According to optB88-vdW on rev-vdW-DF2 geometries, an ordered monolayer of the sulfonic acid C6H6O3S (R-SO3H → RSO3* + H*, R = phenyl, H* on a surface anion) on bare tetragonal SrTiO3(001), TiO2-ended (surface density 2.2 molecules per nm², 2 in each cell) (remark: not checked against measurements) has a reaction energy per molecule (from the uncoated surface and the gas, negative if favourable) of -3.19 eV.
According to optB88-vdW on rev-vdW-DF2 geometries, an ordered monolayer of the sulfonic acid C4H10O3S (R-SO3H → RSO3* + ½ H2, R = butyl) on clean NiAl(110) (surface density 4.33 molecules per nm², 1 in each cell) (remark: not checked against measurements) has a reaction energy per molecule (from the uncoated surface and the gas, negative if favourable) of -2.40 eV.
At the r²SCAN+rVV10 on rev-vdW-DF2 geometries level, an ordered monolayer of the phosphonic acid C4H11O3P (R-PO(OH)2 → RPO3H* + H*, R = butyl, H* on a surface anion) on clean AlN(10$\bar{1}$0) (surface density 2.59 molecules per nm², 2 in each cell) (remark: not checked against measurements; protons moved, so the layer isn't quite the equation's product) shows a reaction energy per molecule (from the uncoated surface and the gas, negative if favourable) of -7.15 eV.
According to BEEF-vdW on rev-vdW-DF2 geometries, an ordered monolayer of the phosphonic acid C8H19O3P (R-PO(OH)2 → RPO3H* + H*, R = octyl, H* on a surface anion) on pristine (1$\bar{1}$02) face of the α polymorph of Al$_{2}$O$_{3}$ (surface density 4.11 molecules per nm², 1 in each cell) (remark: not checked against measurements) has a reaction energy per molecule (from the uncoated surface and the gas, negative if favourable) of -3.89 eV.
At the r²SCAN+rVV10 on rev-vdW-DF2 geometries level, an ordered monolayer of the alcohol C10H5F17O (R-OH → RO* + ½ H2, R = 1H,1H,2H,2H-perfluorodecyl) on pristine (111) facet of Ni (surface density 2.75 molecules per nm², 1 in each cell) (remark: not checked against measurements) shows a reaction energy per molecule (from the uncoated surface and the gas, negative if favourable) of -1.63 eV and a work function of the uncoated surface of 5.01 eV.